Computed values

Task: estimate the transition-state theory on r²SCAN+rVV10 result for the reaction Ru(C6H6)(chd) → Ru(C6H6)* + chd (with further changes of bonds; Ru(C6H6)(chd) = (benzene)(1,3-cyclohexadiene)ruthenium) on a-Al2O3 slab with 7.2 surface OH per nm² (1.11 nm² supercell, gas pressure 10 Pa) (remark: this method missed its lab check on sticking probabilities; a lower path may exist; crowded by its periodic images; includes a surface proton's move; one patch of a glass that a learned potential made; other bonds change too; the slab has a lower form; with estimated vibrations).
Answer: log10 of the net rate per site in s⁻¹ at 150 °C, ignoring competing reactions -16.2, log10 of the net rate per site in s⁻¹ at 250 °C, ignoring competing reactions -13.6, log10 of the net rate per site in s⁻¹ at 350 °C, ignoring competing reactions -11.8 and log10 of the net rate per site in s⁻¹ at 450 °C, ignoring competing reactions -10.5